r2SCAN gives Ga solute atom at the [001] symmetric tilt Σ5 (310) grain boundary in face-centred cubic Al (most stable site, one solute atom per 1.01 nm²) a shortest Ga-Al distance from the solute of 2.54 Å, a Bader charge of the Ga solute of -1.19 e and a Voronoi volume of the Ga solute of 17.2 Å³.